DFT results

Q: What does r2SCAN give for a Ga atom (bonded to 5 O at 1.88 to 2.02 Å) in amorphous InGaZnO4 quenched at 270 K/ps (defect-free, quenched sample 4) (remark: such values missed their lab check; a learned potential made the glass)?
A: The quadrupole coupling C_Q of ⁷¹Ga is -16.8 MHz and the field-gradient asymmetry η is 0.40.

Q: What does r²SCAN-D4//PBE0-D3(BJ) give for the gas-phase reaction GaMe2(OSiH3) → GaMe2 + OSiH3 (remark: not checked against measurements)?
A: The bond dissociation enthalpy at 298 K is 456.6 kJ/mol.